Computed values

We ran PBEsol on a Ru_Rh center in WRh3 (P6_3/mmc) (1/18 substitution) and found that its substitution energy is 0.14 eV.

When a Hg_Ag center in CrAg3Se4 (P-43m) (1/12 substitution) is calculated with PBEsol, the substitution energy is -0.19 eV.

When Sb substituting for Sn in Ag2La4HgSn (Pmmm) (1 in 4) is calculated with PBEsol, the substitution energy is -0.55 eV.

When a Br_O center (2-fold site) in wolframite-type indium vanadate (1/16 substitution) is calculated with HSE06, the substitution energy is 1.82 eV.

We ran PET-OMAD-S (machine-learned potential) on a Te_Se center (site 1 of 4) in ordered Sn0.75Ge0.25Se (Pm) (1/16 substitution) (remark: doubtful: it includes the strain energy of another functional's geometry) and found that its substitution energy is 0.35 eV.

When a Si_Ga center in V6CrGa (Pm-3) (1/4 substitution) is calculated with PBEsol, the substitution energy is -1.15 eV.

When an Ag_Mg center in NaMgSb (P4/nmm) (1/16 substitution) is calculated with PBEsol, the substitution energy is 1.04 eV.

When Pt substituting for Ru in Mg3Ru2Ga3 (P-62m) (1 in 6) is calculated with rev-vdW-DF2 (remark: doubtful: it includes the strain energy of another functional's geometry), the substitution energy is -0.87 eV.